DFT results

Cu3InSe4 [I-42m] / SevenNet-0 (machine-learned potential) (remark: without LO-TO splitting) / top zone-centre optical mode: 189 cm⁻¹
AgTe3I [Pmna], As dopant on a Te site (3-fold site), 1 in 24 / rVV10 (remark: doubtful: it includes the strain energy of another functional's geometry) / substitution energy: 0.60 eV
Ag8In [I4/mmm], (100) face, 4.3 Å film / HSEsol (remark: doubtful) / D(E) averaged from about 0.2 eV below to about 0.2 eV above EF: 0.199 states/eV per atom
BaBi2Al2O7 [R32], Sn substituting for Bi, 1 in 8 / PET-OMat-S (machine-learned potential) / substitution energy: 0.17 eV
L21 MnCo2Sn, Ni dopant on a Co site, 1 in 16 / r2SCAN / substitution energy: -0.53 eV
In3Te2S2 [P-1] / r2SCAN / cell length a: 4.023 angstrom / b-axis length: 6.921 angstrom / length of lattice vector c: 7.101 angstrom / D_calc: 5.872 g/cc / average nearest-neighbor distance ⟨dNN⟩: 2.743 angstrom / mean interatomic distance between sulfur and its 5 nearest neighbouring atoms: 2.787 angstrom
ordered AlP0.2Sb0.8 [R3m], (11-20) face, 4.3 Å film / HISS / theoretical Eg: 2.42 eV
Ga2AlN2P [Imm2] / r²SCAN+SOC (remark: doubtful: it includes the strain energy of another functional's geometry) / formation enthalpy: -0.62 eV per atom
Ag5Cu2Au [Pmm2] / MACE-MPA-0 (machine-learned potential) / bulk modulus: 94 GPa
HfZr2CN2 [I4/mmm], (110) surface, 11.4 Å film / LDA (remark: doubtful: it includes the strain energy of another functional's geometry) / γ_surf: 1.92 J m-2
SrY2Sn9 [P4/mmm], Al substituting for Sn (site 1 of 4), 1 in 18 / HSEsol / D(E) averaged from about 0.4 eV below to about 0.4 eV above EF: 0.394 states/eV per atom
CaO2 [C2/c], (010) face, 5.3 Å film / r2SCAN / electron affinity: 1.08 eV